DFT results

The (110) surface of CdZnS2 (space group Pmc21) (6.8 Å film) was studied in PBEsol, where its surface energy per unit area equals 0.40 J/m2.

Within PET-OMat-S (machine-learned potential), a neutral Cu-on-Mg antisite defect in MgPtCu4 (space group #216) (24-atom supercell, referenced to the pure elements) is found to have an E_f of 1.40 eV.

CuSnSb (space group #156) was studied in rVV10 (remark: doubtful), where its GH equals 12.70 GPa, its Young's modulus (Voigt–Reuss–Hill average) equals 32.76 GPa, its Poisson's ratio νH in the Hill approximation equals 0.289, its longitudinal sound velocity vl (polycrystalline) equals 2.513 km s⁻¹, its S-wave velocity of the polycrystalline material equals 1.368 km s⁻¹ and its Debye temperature derived from elastic moduli equals 155.8 K.

the (11-20) ordered Cd0.5Hg0.5S0.25Te0.75 surface (space group #160) (d_slab = 9.0 Å) was studied in r2SCAN, where its calculated smallest valence-to-conduction band gap at the same k-point equals 1.280 eV.

Within PBEsol, an Ag-on-Fe substitution in Yb2FeS4 (space group #141) (1 out of 4) (remark: doubtful) is found to have an electronic DOS in a window of about ±0.4 eV centered on the Fermi energy of 2.628 states/eV per atom, a spin polarization around the Fermi energy of 50.15 % and a total spin moment ms of the cell of 9.165 Bohr magnetons.

A neutral Si vacancy (site 6 of 6) in Sn2Ge2Si3 (space group #8) (42-atom supercell, referenced to the pure elements) was studied in PBEsol (remark: doubtful: a label or description may not fit the structure that was computed), where its E_f equals 1.26 eV.

A neutral Al-on-Ga antisite defect (site 3 of 3) in InGa3Al3Sb7 (space group #44) (supercell of 28 atoms) was studied in AM05, where its calculated largest energy gap near the Fermi level equals 0.469 eV and its calculated energy separation between the highest filled and lowest empty states equals 0.469 eV.

W substituting for Mo in MoPd6Zn (space group P4/mmm) (1 in 4) was studied in PBEsol, where its electronic DOS in a window of about ±0.4 eV centered on the Fermi energy equals 0.594 states/eV per atom.